PBEsol ΔSCF on r2SCAN+rVV10 geometries predicts that a surface Mo atom (bonded to O and 10 Mo, and to C of the adsorbate; 0.9 Å below the adsorbate-free surface's top heavy atom) beside intact adsorbed AlMe3 on Mo(110), with half a layer of O in threefold hollows (2×1) (coverage 0.89 per nm²) (remark: its lab check passed, but had no case like this; at best metastable, as a reacted form is lower) has a core-level Mo 3d5/2 binding energy (from the Fermi level, calibrated to one measured line) of 228.12 eV and a core-level Mo 3d5/2 binding-energy shift (relative to the substrate's own line) of 0.23 eV.